First-principles data

At the ωB97M(2) with measured sublimation enthalpies level, the reaction Cu(P(CH3)3)Cp(g) + 25/4 O2(g) → Cu(s) + P(CH3)3(g) + 5 CO2(g) + 5/2 H2O(g) (remark: the same calculation in ωB97M-V missed its lab check) shows an enthalpy of reaction at 298 K of -27.31 eV.
According to ωB97M(2) with measured sublimation enthalpies and rev-vdW-DF2's formation energy of the solid, the reaction Mo((CH3)3CN)2(N(CH3)2)2(g) + 4 Si2Cl6(g) → MoSi2(s) + 6 SiCl4(g) + 2 CH3C(CH2)CH3(g) + 2 CH3NCH2(g) + 2 H2(g) + N2(g) (remark: the same calculation in ωB97M-V missed its lab check) has an enthalpy of reaction at 298 K of 0.27 eV.
At the ωB97M(2) with measured sublimation enthalpies level, the reaction Co(acac)2(g) + 8 O2(g) → Co(s) + 10 CO2(g) + 7 H2(g) (acac: acetylacetonate) (remark: the same calculation in ωB97M-V missed its lab check) shows an enthalpy of reaction at 298 K of -32.20 eV.
At the CCSD(T) with measured sublimation enthalpies level, WCl₅(g) + 5/3 (CH₃)₂NNH₂(g) = W(s) + 5/3 CH₃NCH₂(g) + 5/6 N₂(g) + 5 HCl(g) shows an enthalpy of reaction at 298 K of -0.16 eV.
At the ωB97M(2) with measured sublimation enthalpies and rev-vdW-DF2's formation energy of the solid level, the reaction Ni(dmap)2(g) + 5/3 Al(CH3)3(g) → NiAl(s) + 2/3 AlH2(dmap)(g) + 4/3 CH3N(CH3)CH2C(CH3)O(g) + 5 CH3(g) (dmap: 1-dimethylamino-2-propoxide) (remark: the same calculation in ωB97M-V missed its lab check) shows an enthalpy of reaction at 298 K of 7.95 eV.
At the CCSD(T) with measured sublimation enthalpies level, the reaction Ir(CH2CHCHCH2)Cp(g) → Ir(s) + 9/2 C2H2(g) + H2(g) shows an enthalpy of reaction at 298 K of 8.12 eV.
According to ωB97M-V with measured sublimation enthalpies and rev-vdW-DF2's formation energy of the solid, the reaction 1/2 [Cu(Me-amd)]2(g) + 7/6 [AlCl3]2(g) + 7/2 H2(g) → CuAl2(s) + 1/3 AlH2(Me-amd)(g) + 2/3 CH3CHNCH3(g) + 2/3 HCN(g) + 7 HCl(g) (Me-amd: N,N'-dimethylacetamidinate) (remark: this method missed its lab check) has an enthalpy of reaction at 298 K of 8.74 eV.
According to ωB97M(2) with measured sublimation enthalpies and rev-vdW-DF2's formation energy of the solid, the reaction 4 Al(CH3CH(CH2)CH3)3(g) + TiCpCl3(g) → TiAl(s) + 3 AlCl(g) + 12 CH3C(CH2)CH3(g) + 5/3 CH3CCH(g) + 31/6 H2(g) (remark: the same calculation in ωB97M-V missed its lab check) has an enthalpy of reaction at 298 K of 14.81 eV.